At the PBEsol level, the (110) surface of Ba2SrCa (space group P4mm) (16.9 Å film) shows a surface energy γ of 0.41 J/m2.